Simulation summary

When Tb5Te6 [C2/m] is calculated with r2SCAN+rVV10, the volume per atom is 31.3 Å³/atom.